As$_2$MgP$_2$ [P2$_1$/c] was studied in r2SCANh, where its strong optical absorption onset E$_{onset}$ at 10 μm⁻¹ equals 2.379 eV, its R at 589 nm equals 32.09 %, its RI at 589 nm equals 3.599, its extinction coefficient at 589 nm equals 0.221, its RI at 193 nm equals 2.227 and its extinction coefficient at 193 nm equals 2.666.

Within r²SCAN, AgLi$_5$S$_6$Se$_2$V$_2$ [Cm] is found to have a strong optical absorption onset E$_{onset}$ at 10 μm⁻¹ of 2.493 eV, a R at 589 nm of 20.82 %, a RI at 589 nm of 2.629, an extinction coefficient at 589 nm of 0.333, a RI at 193 nm of 1.498 and an extinction coefficient at 193 nm of 0.339.

Within r²SCAN, Cd$_2$HgMg$_2$SSe$_4$ [Pm] is found to have a strong optical absorption onset E$_{onset}$ at 10 μm⁻¹ of 2.655 eV, a R at 589 nm of 20.87 %, a RI at 589 nm of 2.636, an extinction coefficient at 589 nm of 0.323, a RI at 193 nm of 2.135 and an extinction coefficient at 193 nm of 1.624.

ZnAlNO [Pca21] was studied in mBJ, where its strong optical absorption onset E$_{onset}$ at 10 μm⁻¹ equals 5.138 eV, its R at 589 nm equals 9.274 %, its RI at 589 nm equals 1.876, its extinction coefficient at 589 nm equals 0.000, its RI at 193 nm equals 2.119 and its extinction coefficient at 193 nm equals 0.287.

Zr2SeS [Pc] was studied in HSE, where its strong optical absorption onset E$_{onset}$ at 10 μm⁻¹ equals 0.359 eV, its R at 589 nm equals 49.68 %, its RI at 589 nm equals 3.297 and its extinction coefficient at 589 nm equals 2.783.

Within revTPSS, CdSe [P4$_2$/mnm] is found to have a strong optical absorption onset E$_{onset}$ at 10 μm⁻¹ of 2.605 eV, a RI at 193 nm of 2.079 and an extinction coefficient at 193 nm of 1.757. Measurements on CdSe (hexagonal, 6mm, P63mc) find a refractive index of 2.54 (at 1150 nm, uniaxial).

Within r²SCAN, cassiterite (O$_2$Sn) is found to have a strong optical absorption onset E$_{onset}$ at 10 μm⁻¹ of 4.039 eV, a R at 589 nm of 11.96 %, a RI at 589 nm of 2.057, an extinction coefficient at 589 nm of 0.002 and a RI at 193 nm of 2.338. Measurements on it find a refractive index of 2.006 (rutile).

Mg$_3$SSe$_2$SnTe [Cm] was studied in GGA-PBEsol, where its strong optical absorption onset E$_{onset}$ at 10 μm⁻¹ equals 1.808 eV, its R at 589 nm equals 42.03 %, its RI at 589 nm equals 4.196, its extinction coefficient at 589 nm equals 1.399, its RI at 193 nm equals 1.790 and its extinction coefficient at 193 nm equals 2.306.

Cd2Ta2O7 [C2/m] was studied in r²SCAN, where its strong optical absorption onset E$_{onset}$ at 10 μm⁻¹ equals 4.533 eV, its R at 589 nm equals 11.11 %, its RI at 589 nm equals 2.000, its extinction coefficient at 589 nm equals 0.000, its RI at 193 nm equals 2.240 and its extinction coefficient at 193 nm equals 0.720.

Within GGA-PBEsol, Na3LiTi4Ir4Sn4 [P-43m] is found to have a strong optical absorption onset E$_{onset}$ at 10 μm⁻¹ of 1.514 eV, a R at 589 nm of 62.17 %, a RI at 589 nm of 4.363, an extinction coefficient at 589 nm of 4.168, a RI at 193 nm of 1.722 and an extinction coefficient at 193 nm of 2.299.

Cu2ZnTiS4 [Pmn21] was studied in M05-2X, where its strong optical absorption onset E$_{onset}$ at 10 μm⁻¹ equals 5.228 eV, its R at 589 nm equals 17.44 %, its RI at 589 nm equals 2.434, its extinction coefficient at 589 nm equals 0.000, its RI at 193 nm equals 3.092 and its extinction coefficient at 193 nm equals 2.207.

Within r²SCAN, Hf$_3$O$_8$Zr [Pm] is found to have a strong optical absorption onset E$_{onset}$ at 10 μm⁻¹ of 5.466 eV, a R at 589 nm of 16.27 %, a RI at 589 nm of 2.352, an extinction coefficient at 589 nm of 0.000, a RI at 193 nm of 3.261 and an extinction coefficient at 193 nm of 0.769.